Calculated properties

The initial uptake of bis(acetylacetonato)dioxomolybdenum with no inhibitor on bare cubic TaN(100), distorted versus amorphous Si3N4 with 4.3 NH2 and 4.3 NH per nm² (precursor pressure at the surface 10 Pa) was studied in transition-state theory on rev-vdW-DF2//r2SCAN+rVV10 (no better than guessing on published processes) (remark: this method missed its lab check on sticking probabilities; first steps on ideal surfaces, not a film's selectivity; one patch of a glass that a learned potential made; the slab has a lower form; this approach missed its lab check on selectivity; uptake on Si3N4 may be too low; uptake on TaN(100) may be too high), where its decades of uptake selectivity, TaN(100) over Si3N4, at 150 °C equals 3.0, its decades of uptake selectivity, TaN(100) over Si3N4, at 250 °C equals 3.8 and its decades of uptake selectivity, TaN(100) over Si3N4, at 350 °C equals 4.2.